First-principles data

CCSD(T)//ωB97X-D3(BJ) gives the polar dissociation of an isolated CoCl$_2$(AsH$_3$) molecule to CoCl$_2$⁻ and AsH$_3$⁺ by electron impact (remark: not checked against measurements) a thermochemical threshold energy at 0 K of 7.73 eV.